DFT results

the Fe-Pd-Sn compound FePd9Sn2 (P4/mmm, #123) was studied in DFT (r2SCAN), where its magnetic polarization J equals 0.30 T and its spin polarization of the density of states at the Fermi level equals -27 %.

Within DFT (r2SCAN), Hf2CrB6 (hafnium chromium boride) (P6/mmm, #191) is found to have a magnetic polarization J of 0.31 T and a spin polarization of the density of states at the Fermi level of 48 %.

the Ca-Y-Sc compound CaY2Sc (R3m, #160) was studied in DFT (r2SCAN), where its magnetic polarization J equals 0.017 T and its spin polarization of the density of states at the Fermi level equals -40 %.

the Y-Pd-Ag compound Y8PdAg2 (C2/m, #12) was studied in DFT (r2SCAN), where its magnetic polarization J equals 0.047 T and its spin polarization of the density of states at the Fermi level equals 0.0 %.